DFT results

[r²SCAN50] SnGeS2Se2 (P222, #16) (remark: doubtful: it includes the strain energy of another functional's geometry): energy of mixing from SnSSe and GeSSe in the Pccm structure = 3.475 meV/atom